Simulation summary

compound, system, theory, remark, result
"Ta_4 on bare Si(100)-p(2×2) featuring buckled surface dimers, no passivation", "lowest form found, unreacted with the surface", r2SCAN+rVV10, this method missed its lab check; an atom lies within the surface; the flat form isn't level, energy per atom relative to the bulk metal 1.02 eV; binding energy per atom against free atoms (positive if bound) 7.28 eV
"Ag_5 on bare Ge(100)-p(2×2) featuring buckled surface dimers, no passivation", "lowest form found, unreacted with the surface", DFT (PBEsol), the same calculation in r2SCAN+rVV10 missed its lab check, energy per atom relative to the bulk metal 0.44 eV; binding energy per atom against free atoms (positive if bound) 2.65 eV; energy to split into adsorbed clusters of 3 and 2 atoms 0.76 eV
"a 6-atom Pd cluster on hydroxylated α-Al2O3(0001), with 15.3 bridging OH per nm²", "lowest form found, unreacted with the surface", r2SCAN+rVV10, this method missed its lab check; this method wrongly makes the bulk metal magnetic, energy per atom relative to the bulk metal 1.85 eV
Co_3 on clean NiAl(110), "lowest form found, unreacted with the surface", r2SCAN+rVV10, "this method missed its lab check; the reference is hcp Co, though this method puts fcc lower", energy per atom relative to the bulk metal 1.14 eV
a 3-atom Ta cluster on α-cristobalite SiO2(101) with 4.9 single silanols per nm², "lowest form found, unreacted with the surface", rev-vdW-DF2, the same calculation in r2SCAN+rVV10 missed its lab check; may include a change of the surface itself; a much lower form may have been missed; rests on an intact structure that is metastable against reacting with the surface, energy per atom relative to the bulk metal 4.06 eV; binding energy per atom against free atoms (positive if bound) 4.20 eV
a 2-atom Ru cluster on bare monoclinic HfO2(-111), "lowest form found, unreacted with the surface", r2SCAN+rVV10, this method missed its lab check, energy per atom relative to the bulk metal 3.27 eV; binding energy per atom against free atoms (positive if bound) 3.40 eV
"3-atom Cu cluster on TiN(111), with a full layer of O in the places of the next N, and H on one O in three", "lowest form found, unreacted with the surface", RPBE, the same calculation in r2SCAN+rVV10 missed its lab check; an idealized termination, energy per atom relative to the bulk metal 1.42 eV; binding energy per atom against free atoms (positive if bound) 1.62 eV
Pd 2-atom cluster on the bare (001) face of tetragonal W₂N (β-Mo₂N-type), "lowest form found, unreacted with the surface", RPBE, "the same calculation in r2SCAN+rVV10 missed its lab check; rests on an intact structure that is metastable against reacting with the surface; this method wrongly makes the bulk metal magnetic; the flat form may be barely stable, or a saddle; the surface is metastable, as it has a lower form", energy per atom relative to the bulk metal 0.02 eV
3-atom Rh cluster on bare C54-TiSi2(001), "lowest form found, including any reaction with the surface", r2SCAN+rVV10, "this method missed its lab check; it reacts with the surface, and a lower structure may well be missing; the thin slab distorts; the surface is metastable, as it has a lower form", energy per atom relative to the bulk metal -0.77 eV; binding energy per atom against free atoms (positive if bound) 6.56 eV
Ir6 cluster on freestanding monolayer MoS₂ with one in 16 top S atoms missing, "lowest form found, unreacted with the surface", rev-vdW-DF2, the same calculation in r2SCAN+rVV10 missed its lab check, energy per atom relative to the bulk metal 2.20 eV; binding energy per atom against free atoms (positive if bound) 5.51 eV
"a 3-atom Co cluster on 4H-SiC(0001), with one H on each top Si atom", "lowest form found, including any reaction with the surface", r2SCAN+rVV10, "this method missed its lab check; it reacts with the surface, and a lower structure may well be missing; the reference is hcp Co, though this method puts fcc lower", energy per atom relative to the bulk metal 1.91 eV
Co2 cluster on Mo(110), "lowest form found, unreacted with the surface", r2SCAN+rVV10, "this method missed its lab check; its magnetic state differs between methods; the reference is hcp Co, though this method puts fcc lower", energy per atom relative to the bulk metal 0.53 eV